Calculations on a Mg atom (in C5H5Mg; bonded to 5 C, and to 2 O of the surface) of the adsorbed product of the step O-H* + MgCp2 → O-Mg(C5H5)* + CpH on Ge(100)-(2×1):H,OH with one of each on every dimer and all OH along the same edge of the row (surface coverage 0.78 nm⁻²) with r²SCAN ΔSCF on r²SCAN+rVV10 geometries (remark: its lab check passed, but had no case like this; its calibration, in a metal, may not carry over; the product may have lower forms) yield a core-level Mg 2p3/2 binding energy (from the vacuum level of the adsorbate-free surface, calibrated to one measured line) of 55.09 eV.